When the (101) surface of FeSn4 (P4/mcc) (8.5 Å film) is calculated with PBEsol, the electron work function is 4.18 eV.

When the (010) surface of TiV2WN2 (Imm2) (6.3 Å film) is calculated with v2-sregTM, the electron work function is 3.94 eV.

When cubic ZrIrNiAl (110) (F-43m, #216) (4.4 Å thick film) is calculated with BEEF-vdW, the electron work function is 3.95 eV.

We ran PBEsol on tetragonal Hf3MnIr2 (110) (P4/mmm, #123) (6.9 Å thick film) and found that its electron work function is 4.23 eV.